Compound, Symmetry, Case, Functional, Lowest charge state that is stable [e]
ordered Mg0.5Zn0.5Se, "P-4m2, tetragonal", "Ir substitutional on Mg (Ir_Mg), ordered alloy", DD-RSH-CAM, -1